Fe₁₀ZnNa₉Se₁₂S₈ (space group I4̄) by r²SCAN+rVV10 => volume per atom 23.3 Å³/atom
Ag₂CuHf (space group P4/nmm) by r2SCAN => volume per atom 17.0 Å³/atom